1. LaAgSbF [P4/nmm], -3% uniaxial strain along [001]: HSEsol (remark: doubtful: the gap is so narrow that the bands may be crossed or inverted) computed band gap 0.14 eV
2. NaBaZnBi [F-43m]: MACE-MPA-0 (machine-learned potential) VRH shear modulus G 7.68 GPa, VRH-averaged elastic modulus E 20.63 GPa, elastic tensor component C11 33.64 GPa, elastic tensor component C12 16.04 GPa, elastic tensor component C44 7.01 GPa, Voigt-Reuss-Hill Poisson ratio ν_VRH 0.343
3. tetragonal Sr2FeIr4Ge3 [P-4m2, tetragonal], -1.5% uniaxial strain along [110]: OFR2 magnetization M 0.33 μB per atom
4. wolfram (W), -2.25% uniaxial strain along [111]: WC (remark: doubtful) E(ε) − E(0) 11.21 meV per atom